Calculated properties

Task: estimate the r2SCAN+rVV10 result for MoRuGe (F-43m, cubic).
Answer: net spin moment 0.00 μB/atom